compound; symmetry; system; theory; remark; result
amorphous Si4O5N2 with one added Ru atom; -; charge state +3, EF at midgap, averaged over the lowest-energy site of each cell; HSE06 on r2SCAN geometries; "not checked against measurements; a learned potential made the glass"; solution energy relative to a free Ru atom 2.44 eV
boron nitride (BN); F-43m; substitutional C impurity at the B site (C_B), charge 0, spin 1/2, about C3v symmetry, nucleus: N with 1 C at 1.46 Å and 3 B at 1.56 to 1.60 Å, 1.46 Å from the atom with the most spin, mean of 3 alike; DD-PBE0 on HSE06 geometries; this charge is never the stable one; "¹⁴N isotropic hyperfine coupling constant -4.65 MHz; nitrogen-14 anisotropic hyperfine parameter (A∥ − a)/2 0.91 MHz; e²Qq/h (¹⁴N) 2.33 MHz; Voronoi spin population of the atom 0.005 electrons"
P21/c monoclinic phase of HfO2 with Al dopants at 6.25% of cation sites and charge-neutralizing O vacancies at 1.56% of sites; -; coherent with the (001) plane of the polar phase at 0% biaxial strain, in its own most stable orientation, one SQS supercell (Hf30Al2O63); HSE06 on r2SCAN+rVV10 geometries; not checked against measurements; "top of the occupied states relative to that of the polar orthorhombic Pca2_1 film, anion-aligned -0.02 eV; CBO with respect to the polar Pca21 film, aligned at the anions 0.29 eV"
CH2NH(ads) → CH2N(ads) + H(ads) on Si-terminated Mo5Si3(110); -; -; rev-vdW-DF2; -; "N-H bond length in the transition state (breaking bond) 1.39 Å; absolute value of the transition-state imaginary frequency, frozen slab 1270 cm^-1; total net Bader charge of the adsorbed species in the TS geometry -1.17 e; zero-point vibrational energy correction to the forward reaction barrier -0.19 eV"
Br2 on NH-terminated TiN(111), with 1 ML NH in the next-layer N sites; -; coverage 1.08 per nm², reacted: split into Br (on Ti) and Br (unbound), 1 Br-Br bond opened; vdW-DF2; an idealized termination; shortest bond length between an Br atom of the adsorbate and an Ti atom of the surface 2.39 Å
HCO on Ni-terminated δ-Ni2Si(100), axes b < a < c; -; -; r2SCAN+rVV10//rev-vdW-DF2; the same calculation in rev-vdW-DF2 missed its lab check; formation energy referenced to gas-phase CH4, H2O and H2 1.51 eV
LaAlO3 perovskite; -; (001) film at +2% biaxial strain, space group Imma, pseudocubic axes a ≤ b, single domain at 0 K and fixed strain; DFT-PBEsol; not checked against measurements; "secant permittivity along the film normal between ±1 MV/cm 24.7; induced OOP polarization at a bias field of 1 MV/cm 2.10 μC/cm2; stored energy density U (E = 1 MV/cm, out of plane) 1.06 J/cm³"
a Ga dangling bond (backed by two As and one O) near the interface of Al2O3 on Ga-terminated GaAs(001); -; 0.8 Å into the GaAs from interface 1, the upper cation-terminated (001) face of GaAs against Al2O3, total charge 0, reaction: Ga-H + HF → Ga-F + H2; r2SCAN+rVV10; "one path at one site in one model; not checked against measurements"; "transition-state energy relative to the isolated neutral passivated site and gas-phase HF 0.63 eV; reaction energy for infinitely separated reactants and products -1.51 eV"
clean (110) surface of tungsten; -; "reaction HfCp2Me2 → Hf(C5H5)2Me* + Me* (HfCp2Me2 = bis(cyclopentadienyl)dimethylhafnium) at a full inhibitor layer of acetic acid (bound by AcOH → C2H3O2* + ½ H2; 7.4 per nm²), less one molecule per cell,, at a gas pressure of 10 Pa, in a 1.48 nm² simulation cell"; transition-state theory on rev-vdW-DF2//r2SCAN+rVV10; "not checked against measurements; from a constrained structure, not a true saddle; the inhibitors move aside, over an unknown barrier; with estimated vibrations"; log10 of the forward rate constant from the adsorbed state (s⁻¹) at 250 °C -41.7
a-In-Zn-O (cation ratio In:Zn = 1:1); -; "Zn atom (neighbours O at 1.86, 2.00, 2.02 and 2.05 Å; nearest metal Zn at 3.01 Å), undefected host, quenched structure no. 1"; r2SCAN ΔSCF; "not checked against measurements; a learned potential made the glass"; Zn 2p chemical shift in binding energy, referenced to the average of all Zn sites in the defect-free film -0.31 eV
amorphous Al3O3N; -; reaction Al-O + H2O → Al-OH + H-O of one molecule with one Al-O bond, at one 1.77 Å bond picked for a low product, with the attacked Al bonded to 3 O and 1 N, and the leaving O to 3 Al at angles of 92° and 134° to the bond; r2SCAN+rVV10; "this method missed its lab check on reaction energies; a learned potential made the glass; other bonds change too; the search is unsure in glasses with a metal; the molecule splits at another bond first"; E(product) − E(empty glass) − E(free molecule) -1.03 eV
gas-phase ion-pair formation e⁻ + Sn(acac) → Sn⁺ + acac⁻ + e⁻; -; acac: acetylacetonato; B2GP-PLYP-D3(BJ)//ωB97X-D3(BJ); not checked against measurements; thermodynamic threshold energy at 0 K 7.97 eV